Calculations on a sulfur vacancy defect in BaCu2SnS4 (P3121, trigonal) (6c site at fractional coordinates (0.06, 0.56, 0.05), growth optimized for forming this defect) with r²SCAN with HSE06 band edges (remark: further charges may be stable) yield a formation energy with Fermi level at valence band top (charge 0) of 0.90 eV.
Calculations on Ta3S5 (1-13) (P1, triclinic) (terminated by 3 S (out of 5 S) over TaS5) with r2SCAN meta-GGA yield a work function of 4.69 eV.
Calculations on antimony replacing germanium in erbium pyrogermanate (Er2Ge2O7) with r²SCAN with HSE06 band edges (remark: 4f levels left out) yield a transition level above valence band (+1/-1) of 3.65 eV and a transition level below conduction band (+1/-1) of 2.12 eV.
Calculations on Ti2GeN (10-11) (P63/mmc, hexagonal) (terminated by a half-occupied layer of N over Ge) with r2SCAN meta-GGA yield a surface energy of 1.69 J/m2.